Computed values

| Compound | Case | Functional | Remark | Quadrupole coupling C_Q of ¹¹⁵In [MHz] | Field-gradient asymmetry η |
|---|---|---|---|---|---|
| a-InGaZnO4 obtained at a quenching rate of 3 K ps⁻¹ | In atom (bonded to 6 O; 3.83 Å from the defect) at interstitial H (charge -1; as H on metal; nearest metals In at 1.8 Å, Ga at 1.9 Å, Ga at 2.5 Å, Ga at 2.8 Å and In at 3.8 Å) | r2SCAN | such values missed their lab check, which had only other elements; a learned potential made the glass; usually not the lowest form at this charge; includes a lasting rearrangement of the glass | 194 | 0.36 |